At the DFT-PBEsol level, TaSi3C4 (Pm) shows a volume of 15.5 Å³/atom.